Calculated properties

Calculations on the copper mercury indium telluride CuHgInTe3 [Cm] with the study of doping limits (r²SCAN+rVV10, against HSE06's band edges) yield a n-type doping limit below the conduction-band bottom of 0.13 eV, a p-type doping limit above the valence-band top of -0.05 eV and a lower doping limit of -0.05 eV.
Calculations on HoHfGe [P4/nmm] with LDA yield a density of 10.93 g/cm³, an energy above competing phases of 31 meV/atom and a states at Fermi level of 0.79 per eV per atom.
With r2SCAN, we obtain for the calcium vanadium molybdenum oxide Ca12V7MoO32 [P1] a density of 3.62 g/cm³, an energy above competing phases of 16 meV/atom and a cohesive energy of 6.00 eV/atom.
With r2SCAN, we obtain for the lanthanum iron germanide LaFeGe [P-1] a volume of 22.3 Å³/atom.
With r2SCAN, we obtain for a (011)-oriented surface of lanthanum silicide La3Si [Pnma] a surface energy of 0.80 J/m2.
Calculations on the Nb-Fe-Rh compound Nb6FeRh [Pm-3] with r2SCAN yield a net moment of 0.00 μB/atom.
With r2SCAN, we obtain for the (210) surface of Zr5Rh2In4 [Pbam] a surface energy of 1.61 J/m2.
With r2SCAN, we obtain for BiScO3 [R3c] an electronic permittivity of 5.43, a lowest optical vibration at Γ of 76 cm⁻¹ and a highest vibration at Γ, with the longitudinal shift of 668 cm⁻¹.